Crystal; Case; Functional; Result
gaseous SH(NMe2); name: (dimethylamido)hydridosulfur; ωB97X-D3(BJ); "net Hirshfeld charge on the S atom 0.00 e; Hirshfeld charge on the terminal H atom bonded to the central S 0.04 e; Hirshfeld charge on the NMe2 ligand -0.04 e"
gaseous S(OH)⁺; triplet, cation of: hydroxosulfur; ωB97X-D3(BJ); "net Hirshfeld charge on the S atom 0.72 e; Hirshfeld (stockholder) charge of coordinated OH 0.28 e; integrated spin density on the S atom (Hirshfeld partitioning) 1.60; Hirshfeld ρ_s(OH ligand) 0.40"
gaseous S(OH)⁻; singlet, anion of: hydroxosulfur; ωB97X-D3(BJ); "net Hirshfeld charge on the S atom -0.74 e; Hirshfeld (stockholder) charge of coordinated OH -0.26 e"
gaseous SO2F2; name: sulfuryl fluoride; ωB97X-D3(BJ); "net Hirshfeld charge on the S atom 0.61 e; net charge on each O atom from Hirshfeld population analysis -0.26 e; net charge on each F atom from Hirshfeld population analysis -0.05 e"